Computed values

hybrid DFT (HSE06) gives Hf on Si's site in beta-Si3N4 [P63/m] (charge -1, spin 1/2, about Cs symmetry, nucleus: Si with 4 N at 1.65 to 1.75 Å, 3.06 Å from the atom with the most spin, mean of 2 alike) a net spin on the atom (in its Voronoi cell) of 0.015 electrons, a net s spin on the atom (in its PAW sphere) of 0.007 electrons, a net p spin on the atom (in its PAW sphere) of 0.008 electrons and a net d spin on the atom (in its PAW sphere) of 0.001 electrons.
r2SCAN on HSE06 geometries predicts that tellurium at a substitutional site in Si-I (charge +1, spin 1/2, about Td symmetry, nucleus: Si with 4 Si at 2.35 to 2.36 Å, 5.76 Å from the atom with the most spin, mean of 12 alike) (remark: probably depends on the cell's size; sensitive to the k-mesh) has a net spin on the atom (in its Voronoi cell) of 0.005 electrons.
DD-PBE0 on HSE06 geometries predicts that a vacancy–fluorine defect pair ($\mathrm{V_{Si}}$–$\mathrm{F_{i}}$) in 4H-SiC (4H polytype, charge 0, spin 3/2, on the hexagonal site of Si, about Cs symmetry, nucleus: Si with 4 C at 1.83 to 1.90 Å, 1.83 Å from the atom with the most spin, mean of 4 alike) (remark: a state with opposed spins is lower; not HSE06's ground state) has a net spin on the atom (in its Voronoi cell) of 0.015 electrons.
DD-PBE0 on HSE06 geometries gives As on O's site in monoclinic HfO2 [P21/c] (charge 0, spin 1/2, on the O site with 3 Hf at a mean 2.08 Å, about C1 symmetry, nucleus: Hf with 6 O at 2.02 to 2.24 Å and 1 As at 2.79 Å, 2.79 Å from the atom with the most spin) (remark: this charge is never the stable one) a net spin on the atom (in its Voronoi cell) of 0.040 electrons.
r2SCAN on HSE06 geometries predicts that a carbon–carbon defect pair ($\mathrm{C_{O}}$–$\mathrm{C_{Si}}$) in α-quartz SiO$_2$ [P3$_2$21] (charge -1, spin 1/2, about C1 symmetry, nucleus: C with 1 C at 1.50 Å and 2 Si at 1.85 to 2.08 Å, part of the defect and with the most spin) (remark: this charge is never the stable one) has a net spin on the atom (in its Voronoi cell) of 0.819 electrons.